According to RPBE, Al diffusing along the Ir(111)/TiN(111) CSL interface (Ti termination) (16:13 surface unit cells, twist angle 13.9°, in-plane strain in TiN of 0.8% and 0.8%) (remark: the same calculation in r2SCAN missed its lab check; an idealized interface; metastable, as the host can rebuild around the defect) has a relative stability of the Al_Ir–V_Ir pair (energy above the most stable Al state there) of 1.11 eV.